[DFT-HSE06] wurtzite aluminium nitride [#186], Pd_Al, charge 0, spin 3/2, about C3v symmetry, nucleus: Pd with 4 N at 2.08 to 2.10 Å, part of the defect and with the most spin (remark: transition-metal guests' couplings missed their lab check; the orbital term is left out, and may be large): axial ¹⁰⁵Pd hyperfine coupling b (A∥ = a + 2b) = 1.48 MHz
[DFT-HSE06] α-gallium(III) nitride, Pd_Ga, charge 0, spin 3/2, about C3v symmetry, nucleus: Pd with 4 N at 2.09 Å, part of the defect and with the most spin (remark: transition-metal guests' couplings missed their lab check; the orbital term is left out, and may be large): axial ¹⁰⁵Pd hyperfine coupling b (A∥ = a + 2b) = 0.22 MHz